DFT results

| compound | symmetry | case | theory | remark | bulk modulus [GPa] |
|---|---|---|---|---|---|
| Rb3SbTe4 | I-43m | - | MACE-MPA-0 (machine-learned potential) | - | 10 |
| In3Se2S | P3m1 | - | MACE-MPA-0+D3(BJ) (machine-learned potential) | - | 28 |
| Sc4BiSe3 | I4/mmm | - | r2SCAN meta-GGA | - | 79 |
| KGa6 | Pm-3m | - | r2SCAN meta-GGA | - | 35 |
| KInAs | C2/m | - | DFT (PBEsol) | - | 26 |
| ScMgAg2Au3 | C2 | - | DFT (PBEsol) | - | 116 |
| USbSe | P4/nmm | - | MACE-MPA-0 (machine-learned potential) | - | 67 |
| Pt4NiCu5 | P4/mmm | - | EAM (force field) | doubtful: it relaxed to a cell whose proportions differ from the given one's by over 8% | 176 |
| BaBiN3 | Pm-3m | cell parameters taken from BaBiO3 | DFT (PBEsol) | - | 97 |
| V5AlC2 | Immm | - | PET-OMat-S (machine-learned potential) | - | 194 |
| CaLa2HfO6 | R-3 | - | MACE-MPA-0 (machine-learned potential) | - | 92 |
| K3TeF | Pm-3m | - | r2SCAN meta-GGA | - | 24 |
| MnFe2PtNi2 | P4mm | - | MACE-MPA-0 (machine-learned potential) | - | 167 |
| CaAg6Sn2 | P4/mmm | - | DFT (PBEsol) | - | 77 |
| LuScGe2O7 | C2 | - | DFT (PBEsol) | - | 138 |
| NpSbS | P4/nmm | - | DFT (PBEsol) | - | 84 |
| MgAl2SnO6 | P-3m1 | - | HSE06+D3 | - | 83 |
| Na2CdSnSSe3 | Cm | - | r2SCAN meta-GGA | - | 32 |
| Tl2CuCl2Br2 | I4/mmm | - | MACE-MPA-0 (machine-learned potential) | - | 14 |
| L12-ordered AgCu3 | - | - | DFT (PBEsol) | - | 152 |
| A15 Mo3Ge | Pm-3n | - | HSE06 hybrid DFT | - | 268 |
| MnGe2SeTe2 | I4/mmm | - | DFT (PBEsol) | not the ground state | 57 |
| HfWV2Si4 | Pmm2 | - | r2SCAN meta-GGA | - | 172 |
| WCrNi6 | Pmm2 | - | PET-OMat-S (machine-learned potential) | - | 211 |